Computed values

orthorhombic Co₃DyP₂ (space group No. 59); DFT-r2SCAN; average atomic basin volume of dysprosium from Bader analysis: 14.2 Å³; average atomic basin volume of cobalt from Bader analysis: 11.1 Å³; average atomic basin volume of phosphorus from Bader analysis: 14.9 Å³